Computed values

| crystal | case | theory | remark | C_Q(¹¹⁵In) [MHz] | asymmetry parameter of the nuclear quadrupole interaction |
|---|---|---|---|---|---|
| amorphous InGaZnO₄ with a low mass density of 4.75 g cm⁻³ | In atom (bonded to 4 O; 3.24 Å from the defect) at interstitial H (charge +1; as a hydroxyl; nearest metals Zn at 2.5 Å, In at 2.6 Å, Zn at 2.6 Å, In at 2.8 Å and In at 3.0 Å) | r²SCAN | such values missed their lab check, which had only other elements; a learned potential made the glass | 333 | 0.26 |